Computed values

We ran HSE06@PBE on GeN4SnZn2 in No. 7 ([001] axis strained uniaxially by +0.75%) and found that its computed minimum vertical band gap is 1.894 eV.
We ran SevenNet-l3i5 (machine-learned potential) on PtY2Zn in No. 123 ((001)-plane biaxial strain: -0.5%) and found that its strain energy is 0.325 meV atom⁻¹ and its average in-plane stress (tensile positive) is -0.465 GPa.